Computed values

Crystal, System, Method, Remark, Result
gaseous Mo(NtBu)2H, name: bis(tert-butylimido)hydridomolybdenum, binary-encounter-Bethe (BEB) theory on G0W0 levels//ωB97X-D3(BJ), not checked against measurements, "k_ion (Maxwellian electrons, k_BT = 2 eV) 1.2e-15 m³/s; k_ion (Maxwellian electrons, k_BT = 3 eV) 8.4e-15 m³/s; k_ion (Maxwellian electrons, k_BT = 5 eV) 5e-14 m³/s; k_ion (Maxwellian electrons, k_BT = 10 eV) 2.5e-13 m³/s"
vapor-phase conversion of SiHI2CH2CH3 and Zn(C2H5)2 into SiI2(CH2CH3)2 and ZnH(C2H5) by exchange of ligands, -, transition-state theory with Eckart tunneling on ωB97M-V//ωB97X-D3(BJ), not checked against measurements, "log10 rate constant (cm3 molecule-1 s-1, 100 °C, high-P limit) -31.7; log10 rate constant (cm3 molecule-1 s-1, 200 °C, high-P limit) -28.5; log10 rate constant (cm3 molecule-1 s-1, 300 °C, high-P limit) -26.4; log10 rate constant (cm3 molecule-1 s-1, 400 °C, high-P limit) -24.9"